Simulation summary

TiZn (space group P4/mmm, no. 123) by WC -> DOS within ~0.2 eV of EF 1.083 states/eV per atom, mean magnitude of the group velocity on the Fermi surface 3.409 10⁵ m/s, direction-averaged Drude plasma frequency 5.352 eV, ħω_p,ab 5.849 eV, ħω_p,c 4.183 eV, direction-averaged resistivity scaling figure of merit (ρ0λ) 7.015 10⁻¹⁶ Ω m²
TiIrCoAl (space group F-43m, no. 216) by WC -> DOS within ~0.2 eV of EF 0.369 states/eV per atom, mean magnitude of the group velocity on the Fermi surface 3.428 10⁵ m/s, spin polarization near EF 81.28 %, maximum local spin moment 0.940 Bohr magnetons
Ni2Se (space group Cmcm, no. 63) by HSE06 -> DOS within ~0.2 eV of EF 0.523 states/eV per atom
In5N4P (space group R3m, no. 160), -0.75% [0001] uniaxial strain by rev-vdW-DF2 -> DOS within ~0.2 eV of EF 0.065 states/eV per atom
Y3Ir2Zn (space group P4/mmm), on the lattice of Y3Ir2Au by PBEsol (remark: doubtful) -> DOS within ~0.2 eV of EF 0.521 states/eV per atom
TiMo4Al3 (space group I4/mmm, no. 139) by HSE06 -> DOS within ~0.2 eV of EF 0.426 states/eV per atom
C54 titanium digermanide (space group Fddd, no. 70), biaxial ε∥ = -1%, (001) plane by optB86b-vdW -> DOS within ~0.2 eV of EF 0.373 states/eV per atom, strain energy 2.312 meV per atom, average of the two in-plane principal stresses (tension taken as positive) -2.256 GPa
ZrPt2SSe5 (space group P3m1), +2.25% uniaxial strain along [0001] by MS-B86bl -> DOS within ~0.2 eV of EF 0.101 states/eV per atom
Fe2CoGe (space group P4/mmm, no. 123) by PBEsol+SOC -> DOS within ~0.2 eV of EF 0.964 states/eV per atom, maximum local spin moment 2.323 Bohr magnetons, largest orbital moment magnitude on any atom 0.057 Bohr magnetons
YbHgSn (space group P63mc, no. 186), biaxial ε∥ = +1%, (0001) plane by r2SCAN (remark: doubtful) -> DOS within ~0.2 eV of EF 0.746 states/eV per atom
PdAlO2 (space group P63/mmc, no. 194), with the lattice vectors of PdGaO2 by AM05 -> DOS within ~0.2 eV of EF 0.142 states/eV per atom
In4N2PAs (space group Pm, no. 6), +6.75% shear deformation between [010] and [001] by MS-PBEl -> DOS within ~0.2 eV of EF 0.124 states/eV per atom